First-principles data

Calculations on a two-dimensional structure of ordered GaTe0.5Se0.5 (space group R3m) (number of layers: 3) with LDA (remark: doubtful) yield an ionization potential (IP) of 4.61 eV.
Calculations on the (1 0 0) facet of InGaAl2N4 (indium gallium aluminum nitride) (space group I-4) (9.1 Å thick film) with PBE yield an ionization potential (IP) of 4.72 eV.
Calculations on the (1 0 0) facet of monoclinic NaN3 (14.8 Å thick film) with LDA yield an ionization potential (IP) of 5.77 eV.
With r2SCAN, we obtain for the (0001) facet of InCu3O2 (indium copper oxide) (space group R-3m) (9.7 Å thick film) an ionization potential (IP) of 4.49 eV.